Simulation summary

1. Nb6AuIn [P4/mmm]: r2SCAN cell volume per atom 18 Å^3/atom